Simulation summary

Crystal & Symmetry & Method & Calculated direct gap E$_g$,dir [eV] \\
\hline
C$_{22}$H$_{18}$Cl$_2$N$_2$Pd & P$\bar{1}$ & DFT-LDA & 2.387 \\